Calculated properties

compound & symmetry & theory & result \\
\hline
monoclinic Na₄AgPd₃O₈ & C2/m, monoclinic & r²SCAN & largest magnetic moment from the spin density integrated over an atomic sphere 0.39 μB \\
tetragonal Ti₂RuAl & P4/mmm, tetragonal & r²SCAN & R(450 nm) 53 %; R(550 nm) 54 %; R(633 nm) 55 %; R(650 nm) 55 % \\